First-principles data

Crystal  Space group  Theory  Ead of O using r²SCAN [eV]
(001)-oriented Mg₅Hf₃ surface  P4/mmm, #123  DFT (r2SCAN)  -2.312